{"compound": "Mn at the Σ3(111)[1-10] coherent twin boundary in fcc Ir", "system": "replacing Ir, 5.21 solute atoms per nm²", "method": "DFT (r2SCAN)", "minimum Mn-Ir internuclear distance [Å]": 2.70, "Bader charge of the Mn solute [e]": 0.98, "dilation normal to the GB plane relative to the clean GB [Å]": -0.03, "moment on the Mn solute atom [μB]": 3.36}